First-principles data

We ran LAK on r2SCAN geometries on an In atom (bonded to 6 O; 3.68 Å from the defect) at an O vacancy (charge +2; the missing O was bonded to 3 In; nearest metals In at 2.2 Å, In at 2.4 Å, In at 2.6 Å, In at 3.0 Å and In at 3.4 Å) in amorphous In2O3 (remark: such values missed their lab check, which had only other elements; a learned potential made the glass) and found that its indium-115 quadrupolar coupling C_Q is -373 MHz.
When an O atom (bonded to 3 In and 1 Zn at 2.14 to 2.19 Å) in amorphous In-Ga-Zn oxide (In:Ga:Zn = 5:1:3) (defect-free, quenched sample 6) is calculated with r2SCAN with semicore states (remark: such values missed their lab check; a learned potential made the glass), the NQCC C_Q for ¹⁷O is -2.68 MHz.
We ran r2SCAN on HSE06 geometries on the complex formed by a F atom occupying an O lattice site and a Ge atom occupying an Y lattice site (FO–GeY) in cubic yttrium(III) oxide (Ia3̄) (charge -1, spin 1/2, on the Y site with 6 O at a mean 2.28 Å, about C1 symmetry, nucleus: O with 1 Ge at 1.92 Å and 3 Y at 2.26 to 2.42 Å, 1.92 Å from the atom with the most spin) and found that its ¹⁷O CQ is -3.07 MHz and its net spin within the atom's Voronoi cell is 0.053 electrons.
We ran harmonic transition-state theory on r2SCAN+rVV10//rev-vdW-DF2 on the dissociation of adsorbed CO into C and O adatoms on Mo(110) with 6.2 preadsorbed I atoms per nm² (slab area 1.12 × 10⁻¹⁴ cm² per cell) (remark: the same calculation in rev-vdW-DF2 missed its lab check on clean surfaces' barriers; the barrier may be too high, as the path starts above the reactants' lowest state; any barrier to entering the layer is left out) and found that its log10(sr) at 300 °C, with sr the reactive sticking coefficient without blocking by the layer is 0.0.
We ran r²SCAN on tetragonal barium titanium oxide (P4mm) (tetragonal perovskite, pulled along [101] with every other stress component zero) (remark: in r2SCAN the structure is unstable, or nearly so, even before it's strained) and found that its lateral strain ε_lat normal to the plane containing the load axis and [010] at 10% longitudinal tensile strain is 2.6 % and its lateral strain ε_lat normal to the plane containing the load axis and [010] at 12.5% longitudinal tensile strain is 3.4 %.
We ran HISS on an Al vacancy (VAl) in zinc-blende aluminum arsenide (total magnetization (μB): 2 for q = -1, 1 for q = -2) (remark: the spin is unsure; such values missed their lab check) and found that its vertical PL energy, conduction band electron captured by the defect at q = -1 is 0.70 eV, its vertical optical ionization energy, electron to the conduction band, initial charge state -2 is 1.42 eV, its vertical PL energy, valence band hole captured by the defect at q = -2 is 0.96 eV and its vertical excitation energy from the VBM to the defect level, initial charge state -1 is 1.68 eV.
When a near-interface Si vacancy bearing 4 H atoms in the Si₃N₄/Si(001) stack (in the silicon, 3.8 Å away from interface 1) is calculated with HSE (remark: one site in one model; includes a wider rearrangement of the stack; not checked against measurements), the binding energy (positive if bound) relative to 4 separate atoms of interstitial H 8.5 Å into the Si (Fermi level at the VBM of Si) is 5.57 eV.
When the gas-phase ion-pair formation e⁻ + WCl5(NMe3) → WCl4(NMe3)⁺ + Cl⁻ + e⁻ is calculated with B2GP-PLYP-D3(BJ)//ωB97X-D3(BJ) (remark: not checked against measurements), the 0 K thermochemical limit for the reaction is 6.38 eV.